Simulation summary

r2SCAN run on Ta3W in Pm-3n finished: shear modulus = 32 GPa, Young's modulus = 93 GPa
r2SCAN run on Na3VO4 in P63mc, (21-30) surface finished: surface energy = 0.41 J/m²